Computed values

Task: estimate the PBE0-D3(BJ)//ωB97X-D3(BJ) result for gaseous GaFI2 (name: fluorodiiodogallium) (remark: not checked against measurements; probably a little low, as the bonds to iodine come out too short).
Answer: VEA 0.86 eV and anion vertical electron detachment energy (VEDE) 3.04 eV

Q: What does PBE0-D3(BJ)//ωB97X-D3(BJ) give for gaseous TaI5 (name: tantalum pentaiodide) (remark: not checked against measurements; probably a little low, as the bonds to iodine come out too short)?
A: The VEA is 2.75 eV and the anion vertical electron detachment energy (VEDE) is 2.95 eV.

Q: What does r2SCAN-D4//ωB97X-D3(BJ) give for gaseous Os(OH)2 (name: dihydroxoosmium) (remark: not checked against measurements; includes a large, rough spin-orbit shift; a ground state's spin is unsure)?
A: The VEA is 0.84 eV and the adiabatic electron affinity is 1.38 eV.

Q: What does r2SCAN-D4//ωB97X-D3(BJ) give for gaseous CoOF (name: fluorooxocobalt) (remark: not checked against measurements)?
A: The VEA is 2.45 eV, the adiabatic electron affinity is 2.47 eV and the anion vertical electron detachment energy (VEDE) is 2.56 eV.

Q: What does B2GP-PLYP-D3(BJ)//ωB97X-D3(BJ) give for gaseous MoMe (name: methylmolybdenum) (remark: not checked against measurements; spin-contaminated)?
A: The VEA is 0.43 eV, the adiabatic electron affinity is 0.45 eV and the anion vertical electron detachment energy (VEDE) is 0.44 eV.

Task: estimate the ωB97M-V//ωB97X-D3(BJ) result for gaseous OsOCl4 (name: tetrachlorooxoosmium) (remark: not checked against measurements).
Answer: VEA 3.43 eV, adiabatic electron affinity 3.99 eV and anion vertical electron detachment energy (VEDE) 4.42 eV

Task: estimate the PBE0-D3(BJ)//ωB97X-D3(BJ) result for gaseous i-C3F7I (name: heptafluoro-2-iodopropane) (remark: not checked against measurements).
Answer: VEA 0.35 eV, adiabatic electron affinity 1.87 eV and anion vertical electron detachment energy (VEDE) 3.21 eV

Q: What does ωB97M-V//ωB97X-D3(BJ) give for gaseous IrF3(OH) (name: trifluoro(hydroxo)iridium) (remark: not checked against measurements)?
A: The VEA is 3.56 eV, the adiabatic electron affinity is 3.92 eV and the anion vertical electron detachment energy (VEDE) is 4.29 eV.

Q: What does CCSD(T)//ωB97X-D3(BJ) give for gaseous GeBrI3 (name: bromotriiodogermane) (remark: not checked against measurements; probably a little low, as the bonds to iodine come out too short)?
A: The VEA is 1.60 eV and the anion vertical electron detachment energy (VEDE) is 2.92 eV.

Q: What does ωB97M-V//ωB97X-D3(BJ) give for gaseous BH (name: boron monohydride) (remark: not checked against measurements)?
A: The VEA is 0.12 eV.

Q: What does CCSD(T)//ωB97X-D3(BJ) give for gaseous FeF2 (name: iron difluoride) (remark: not checked against measurements; spin-contaminated)?
A: The VEA is 1.35 eV, the adiabatic electron affinity is 1.36 eV and the anion vertical electron detachment energy (VEDE) is 1.46 eV.

Q: What does CCSD(T)//ωB97X-D3(BJ) give for gaseous TeHI (name: hydridoiodotellurium) (remark: not checked against measurements; probably a little low, as the bonds to iodine come out too short)?
A: The VEA is 0.82 eV and the anion vertical electron detachment energy (VEDE) is 2.38 eV.

Q: What does PBE0-D3(BJ)//ωB97X-D3(BJ) give for gaseous RuOI2 (name: diiodooxoruthenium) (remark: not checked against measurements; a ground state's spin is unsure; probably a little low, as the bonds to iodine come out too short)?
A: The VEA is 2.81 eV.

Task: estimate the r2SCAN-D4//ωB97X-D3(BJ) result for gaseous CuCp(OH) (name: (cyclopentadienyl)(hydroxo)copper) (remark: not checked against measurements; the double hybrid and the other functionals disagree).
Answer: VEA 1.54 eV, adiabatic electron affinity (AEA) for forming the rearranged anion 2.02 eV and VDE (rearranged anion) 2.41 eV

Q: What does CCSD(T)//ωB97X-D3(BJ) give for gaseous GeH2I2 (name: diiodogermane) (remark: not checked against measurements; probably a little low, as the bonds to iodine come out too short)?
A: The VEA is 0.32 eV and the anion vertical electron detachment energy (VEDE) is 2.66 eV.

Q: What does ωB97M-V//ωB97X-D3(BJ) give for gaseous Rh(C2H4)2 (name: bis(ethylene)rhodium) (remark: not checked against measurements; unsure, as CCSD(T) disagrees)?
A: The VEA is 0.79 eV and the adiabatic electron affinity is 0.90 eV.

Q: What does ωB97M-V//ωB97X-D3(BJ) give for gaseous WCl5(NHMe) (name: pentachloro(methylamido)tungsten) (remark: not checked against measurements; far from the other functionals)?
A: The VEA is 3.69 eV, the adiabatic electron affinity is 3.96 eV and the anion vertical electron detachment energy (VEDE) is 4.14 eV.

Task: estimate the CCSD(T)//ωB97X-D3(BJ) result for gaseous CrCl3 (name: chromium trichloride) (remark: not checked against measurements).
Answer: VEA 3.06 eV, adiabatic electron affinity 3.70 eV and anion vertical electron detachment energy (VEDE) 4.40 eV

Q: What does B2GP-PLYP-D3(BJ)//ωB97X-D3(BJ) give for gaseous VO2(OH) (name: hydroxodioxovanadium) (remark: not checked against measurements)?
A: The VEA is 1.47 eV and the adiabatic electron affinity is 1.91 eV.

Task: estimate the CCSD(T)//ωB97X-D3(BJ) result for gaseous BClBr2 (name: dibromochloroborane) (remark: not checked against measurements).
Answer: VEA 0.11 eV, adiabatic electron affinity 0.79 eV and anion vertical electron detachment energy (VEDE) 1.86 eV

Task: estimate the ωB97M-V//ωB97X-D3(BJ) result for gaseous NbI (name: niobium monoiodide) (remark: not checked against measurements; probably a little low, as the bonds to iodine come out too short).
Answer: VEA 1.09 eV

Task: estimate the B2GP-PLYP-D3(BJ)//ωB97X-D3(BJ) result for gaseous OsI (name: osmium monoiodide) (remark: not checked against measurements; includes a large, rough spin-orbit shift; not a one-electron transition, so may not be a spectrum's first strong band; probably a little low, as the bonds to iodine come out too short).
Answer: VEA 1.71 eV and anion vertical electron detachment energy (VEDE) 2.04 eV

Q: What does ωB97M-V//ωB97X-D3(BJ) give for gaseous VO(OH)3 (name: trihydroxooxovanadium) (remark: not checked against measurements; unsure, as CCSD(T) disagrees)?
A: The VEA is 0.69 eV, the adiabatic electron affinity is 1.69 eV and the anion vertical electron detachment energy (VEDE) is 2.81 eV.

Q: What does ωB97M-V//ωB97X-D3(BJ) give for gaseous Cu(OMe)2 (name: dimethoxocopper) (remark: not checked against measurements; the double hybrid and the other functionals disagree)?
A: The VEA is 2.23 eV, the adiabatic electron affinity is 2.55 eV and the anion vertical electron detachment energy (VEDE) is 2.97 eV.